Calculated properties

DFT (r2SCAN) predicts that In4NiLa [Cmcm] has a phonon-limited resistivity at 300 K along the best direction in r2SCAN of 16.98 μΩ cm.
DFT (r2SCAN) gives ZnAgBa [P-6m2] a phonon-limited resistivity at 300 K along the best direction in r2SCAN of 21.34 μΩ cm.
DFT (r2SCAN) gives LaIr2Ge2 [P4/nmm] a phonon-limited resistivity at 300 K along the best direction in r2SCAN of 36.70 μΩ cm.
DFT (r2SCAN) gives Al3Ni2Y5 [Cmcm] a phonon-limited resistivity at 300 K along the best direction in r2SCAN of 112.26 μΩ cm.